DFT results

r2SCAN predicts that Si migration by the vacancy mechanism in HfO2 (Pca21) (path: the lowest for long-range travel along one line, on Hf's site, paired with a vacancy of Hf, charge -4) (remark: a rival form or path lies close; not checked against measurements) has an activation energy for migration under hydrostatic strain, volume change +1.5% of 3.670 eV, an E_m at -2% biaxial (001) in-plane strain of 2.918 eV and a diffusion barrier under uniaxial [100] loading, strain +1% of 3.535 eV.